Mo (No. 229), freestanding 0.79-nm-diameter nanowire oriented along the [110] direction, 14 atoms per unit cell by r2SCAN → broken-bond fraction of the ideal bulk-truncated structure (bulk bonds ≤ 3.28 Å) 37 %, undercoordinated atom fraction (as cut, before relaxation) 86 %
NiSi₂ (No. 225), freestanding 1.21-nm-diameter nanowire oriented along the [100] direction, wire stoichiometry Ni₁₆Si₃₂, 48 atoms in the 1D unit cell by r2SCAN → broken-bond fraction of the ideal bulk-truncated structure (bulk bonds ≤ 2.8 Å) 19 %, undercoordinated atom fraction (as cut, before relaxation) 58 %
Cu (No. 225), freestanding 0.45-nm-diameter nanowire oriented along the [100] direction, 5 atoms per unit cell by r2SCAN → broken-bond fraction of the ideal bulk-truncated structure (bulk bonds ≤ 3.03 Å) 57 %, undercoordinated atom fraction (as cut, before relaxation) 100 %
Co (Fm-3m), free-standing 0.73 nm diameter [100] nanowire, 14 atoms per repeat by PBEsol → broken-bond fraction of the ideal bulk-truncated structure (bulk bonds ≤ 2.94 Å) 33 %, undercoordinated atom fraction (as cut, before relaxation) 86 %
MoP (No. 187), freestanding 1.18-nm-diameter nanowire oriented along the [0001] direction, wire stoichiometry Mo₁₂P₁₂, 24 atoms in the 1D unit cell by r2SCAN → broken-bond fraction of the ideal bulk-truncated structure (bulk bonds ≤ 2.94 Å) 17 %, undercoordinated atom fraction (as cut, before relaxation) 50 %
Os (No. 194), freestanding 0.87-nm-diameter nanowire oriented along the [101̄0] direction, 20 atoms per unit cell by r2SCAN → broken-bond fraction of the ideal bulk-truncated structure (bulk bonds ≤ 3.21 Å) 30 %, undercoordinated atom fraction (as cut, before relaxation) 80 %
Ta (No. 229), freestanding 1.24-nm-diameter nanowire oriented along the [111] direction, 19 atoms per unit cell by r2SCAN → broken-bond fraction of the ideal bulk-truncated structure (bulk bonds ≤ 3.44 Å) 23 %, undercoordinated atom fraction (as cut, before relaxation) 63 %
Nb (No. 229), freestanding 0.63-nm-diameter nanowire oriented along the [110] direction, 8 atoms per unit cell by r2SCAN → broken-bond fraction of the ideal bulk-truncated structure (bulk bonds ≤ 3.45 Å) 46 %, undercoordinated atom fraction (as cut, before relaxation) 100 %
Mo₂N (No. 141), freestanding 0.59-nm-diameter nanowire oriented along the [001] direction, wire stoichiometry Mo₁₂N₆, 18 atoms in the 1D unit cell by r2SCAN → broken-bond fraction of the ideal bulk-truncated structure (bulk bonds ≤ 2.51 Å) 28 %, undercoordinated atom fraction (as cut, before relaxation) 89 %
CoSi₂ (No. 225), freestanding 0.46-nm-diameter nanowire oriented along the [110] direction, wire stoichiometry Co₂Si₃, 5 atoms in the 1D unit cell by r2SCAN → broken-bond fraction of the ideal bulk-truncated structure (bulk bonds ≤ 2.76 Å) 52 %, undercoordinated atom fraction (as cut, before relaxation) 100 %
TaAs (No. 109), freestanding 0.62-nm-diameter nanowire oriented along the [100] direction, wire stoichiometry Ta₃As₃, 6 atoms in the 1D unit cell by r2SCAN → broken-bond fraction of the ideal bulk-truncated structure (bulk bonds ≤ 3.13 Å) 33 %, undercoordinated atom fraction (as cut, before relaxation) 100 %
Al3Sc (Pm-3m), free-standing 2.16 nm diameter [100] nanowire, 88 atoms per repeat, as Al66Sc22 by r2SCAN → broken-bond fraction of the ideal bulk-truncated structure (bulk bonds ≤ 3.47 Å) 13 %, undercoordinated atom fraction (as cut, before relaxation) 41 %
Ir (Fm-3m), free-standing 1.68 nm diameter [100] nanowire, 60 atoms per repeat by r2SCAN → broken-bond fraction of the ideal bulk-truncated structure (bulk bonds ≤ 3.27 Å) 16 %, undercoordinated atom fraction (as cut, before relaxation) 47 %
CoAl (No. 221), freestanding 0.93-nm-diameter nanowire oriented along the [110] direction, wire stoichiometry Al₁₂Co₁₂, 24 atoms in the 1D unit cell by PBEsol → broken-bond fraction of the ideal bulk-truncated structure (bulk bonds ≤ 2.93 Å) 27 %, undercoordinated atom fraction (as cut, before relaxation) 75 %
TiSi (No. 62), freestanding 0.55-nm-diameter nanowire oriented along the [001] direction, wire stoichiometry Ti₄Si₄, 8 atoms in the 1D unit cell by r2SCAN → broken-bond fraction of the ideal bulk-truncated structure (bulk bonds ≤ 3.08 Å) 41 %, undercoordinated atom fraction (as cut, before relaxation) 100 %
TaN (P-6m2), free-standing 0.44 nm diameter [0001] nanowire, 4 atoms per repeat, as Ta2N2 by r2SCAN → broken-bond fraction of the ideal bulk-truncated structure (bulk bonds ≤ 2.67 Å) 50 %, undercoordinated atom fraction (as cut, before relaxation) 100 %